First-principles data

Formula & Case & Method & Remark & Partial charge of the attacked sulfur from Bader analysis [e] & Bader charge of the leaving sulfur [e] & net atomic charge of the molecule's F from Bader analysis [e] & Bader charge of the transferred hydrogen [e] \\
\hline
a-GeS$_2$ & reaction S-S + HF → S-F + H-S of one molecule with one S-S bond, at one 2.02 Å bond picked for a low product and as typical, with the attacked S bonded to 1 S and 1 Ge, and the leaving S to 1 S and 1 Ge at an angle of 105° to the bond, with the molecule beside it, before it reacts & r2SCAN+rVV10 & a learned potential made the glass & -0.26 & -0.29 & -0.79 & 0.72 \\